DFT results

* gaseous Co(iPr-amd), name: (N,N'-diisopropylacetamidinato)cobalt: binary-encounter-Bethe (BEB) theory on Hartree-Fock orbitals with an ωB97M-V threshold (remark: not checked against measurements; Hartree-Fock's electronic state may differ from DFT's) k_ion (Maxwellian electrons, kBT = 2 eV) 1.8e-15 m³/s, k_ion (Maxwellian electrons, kBT = 3 eV) 8.5e-15 m³/s, k_ion (Maxwellian electrons, kBT = 5 eV) 4e-14 m³/s, k_ion (Maxwellian electrons, kBT = 10 eV) 1.9e-13 m³/s
* isolated neutral C–Tc atom pair, lowest-energy electronic solution found, head-on encounter, energy as ECM: scalar-relativistic r2SCAN (remark: not checked against measurements) classical turning point at 1000 eV 0.4014 Å, classical turning point at 3000 eV 0.2581 Å
* amorphous In-Ga mixed oxide with a molar In-to-Ga ratio of 3:1, In atom (bonded to 4 O; to 5 O without the defect; 3.24 Å from the defect) at interstitial H (charge +1; as a hydroxyl; nearest metals In at 2.4 Å, Ga at 2.7 Å, In at 2.7 Å, In at 2.8 Å and In at 2.9 Å): r2SCAN (remark: such values missed their lab check, which had only other elements; a learned potential made the glass; the sign means little, as η is near 1) C_Q(¹¹⁵In) -248 MHz, EFG asymmetry parameter η 0.90
* initially bare Si0.5Ge0.5(100), with buckled dimers (p(2×2)), after adsorbing 9.8 F per nm², removal of one surface atom as SiF3(g), 1.23 nm^2 surface supercell: HSE06//r2SCAN+rVV10 (remark: not checked against measurements; a rebuilt layer, which a real surface needn't reach; an upper bound; one random arrangement of the alloy) E_rem, lowest value among the sites found, any ligands sourced from the surface 2.62 eV